## FeSc2Zn3 [R-3m]
DFT-r2SCAN results
μ_0M_s: 0.23 T
spin polarization P at the Fermi energy: -12 %

## Na4PuS8Sc3 [R-3m]
DFT-r2SCAN results
net spin moment: 0.31 μB per atom

## CrS4Se2Ta2 [R3m]
r²SCAN+rVV10 results
computed energy gap including spin-orbit interaction: 0.00 eV

## filled skutterudite EuFe4P12
DFT-r2SCAN results
imaginary part of the dielectric constant due to interband transitions at 3 eV: 18
imaginary part of the dielectric constant due to interband transitions at 5 eV: 19

## Ba2C [P4/mmm]
DFT-r2SCAN results
⟨ε_2^inter⟩ (800–2500 nm): 15

## Zr6WRh5 [Immm]
DFT-r2SCAN results
plasma energy: 4.05 eV
square root of the mean-square Fermi velocity: 3.98 ×10⁵ m/s
bulk resistivity × electron mean free path: 12.7 ×10⁻¹⁶ Ω m²
min. plasma freq.: 3.64 eV
maximum plasma energy ħω_p: 4.63 eV
product of resistivity and electron mean free path along the most favourable axis: 10.2 ×10⁻¹⁶ Ω m²

## K2Li2NpSe4 [C2/m]
r²SCAN+rVV10 results
V_zz at the K nucleus: -0.53 ×10²¹ V/m²
EFG asymmetry (K): 0.17
K quadrupolar coupling magnitude: 0.779 MHz
K NQR frequency ν_NQR (highest line): 0.391 MHz
V_zz at the Li nucleus: -0.03 ×10²¹ V/m²
EFG asymmetry (Li): 0.41

## yttrium manganate [P21/m]
r²SCAN+U results
valence-band separation E_v1 − E_v2 within the VBM spin channel: 0.04 eV

## PaRb3Se4 [Cmmm]
r²SCAN+rVV10 results
electron effective mass along c: 2.8 mₑ

## Ac2NiO4 [I4/mmm]
r²SCAN+U shifted to the HSE06 gap results
ordinary index n_o at 589 nm (E ⊥ c): 2.14
real part of the refractive index for E ∥ c at 589 nm: 2.17

## MnO8PbS2 [P43212]
r²SCAN+U results
single-crystal elastic constant C11: 125 GPa
single-crystal elastic constant C12: 53.3 GPa
single-crystal elastic constant C13: 35.8 GPa
single-crystal elastic constant C33: 146 GPa
single-crystal elastic constant C44: 19.6 GPa
single-crystal elastic constant C66: 29.5 GPa

## AuBaBi [I41md]
r²SCAN+rVV10 results
electronic DOS at the Fermi energy: 0.12 per eV per atom

## B2Mn5Ti3 [P4/mbm]
DFT-r2SCAN results
electronic DOS at the Fermi energy: 0.43 per eV per atom

## CuMg14Y [P-6m2]
DFT-r2SCAN results
distance between the nearest magnesium and copper atoms: 2.98 Å
shortest Mg–Mg distance: 3.04 Å
distance between the nearest yttrium and magnesium atoms: 3.20 Å

## Fe8Sc3Zr [R3m]
DFT-r2SCAN results
remark: metallic, and in good metals electrons carry most of the heat
bulk/shear modulus ratio: 1.76
longitudinal sound velocity: 6.08 km/s
S-wave velocity V_S: 3.46 km/s
average sound velocity: 3.84 km/s
Debye temp.: 468 K
amorphous limit of the lattice thermal conductivity: 1.2 W/m-K

## Ba2CsS5U [Immm]
DFT-HSE06 results
computed E_g (direct): 2.24 eV

## NH4CH2O2N [Ibam]
r²SCAN+rVV10 results
remark: elastically unstable
single-crystal elastic constant C11: 57.7 GPa
single-crystal elastic constant C12: 21.3 GPa
single-crystal elastic constant C13: 18.2 GPa
single-crystal elastic constant C22: 66.3 GPa
single-crystal elastic constant C23: 15.0 GPa
single-crystal elastic constant C33: 28.8 GPa

## Ga2Mg4Sr [Cmmm]
DFT-r2SCAN results
unscreened Drude plasma frequency ħω_p: 5.53 eV
smallest principal value of unscreened ħω_p: 5.05 eV
lowest-energy plasmon: 11.71 eV
negative of the ratio of the real to the imaginary part of the permittivity at 633 nm: 0.52
α_s (opaque sample): 32 %
visible light transmittance of a 10 nm film: 23 %

## As2F16MgXe2 [Pbam]
r²SCAN+rVV10 results
formation enthalpy: -2.09 eV per atom

## GePt9Y2 [P4/mmm]
DFT-r2SCAN results
mean net atomic charge of Y from Bader analysis: 1.81 e
mean net atomic charge of Pt from Bader analysis: -0.49 e
mean net atomic charge of Ge from Bader analysis: 0.81 e

## Ga4SnTe7 [Pc]
r²SCAN + SOC results
magnitude of the valence-band spin splitting: 15 meV
α (VB spin splitting): 0.41 eV Å
spin splitting of the conduction band: 3 meV

## Cd2PbRb2Se4 [C2/m]
r²SCAN+rVV10 results
E_above_hull: 7 meV per atom
atomization energy per atom: 3.00 eV per atom
mass per unit volume: 5.52 g/cm³
formation energy with SOC: -0.951 eV per atom

## Ca2FeO6W [P-1]
DFT-HSE06 results
computed energy band gap: 1.99 eV

## MoPtV2 [P4/mmm]
DFT-r2SCAN results
remark: metallic, and in good metals electrons carry most of the heat
bulk/shear modulus ratio: 2.56
longitudinal sound velocity: 5.37 km/s
S-wave velocity V_S: 2.72 km/s
average sound velocity: 3.05 km/s
Debye temp.: 373 K
amorphous limit of the lattice thermal conductivity: 1.0 W/m-K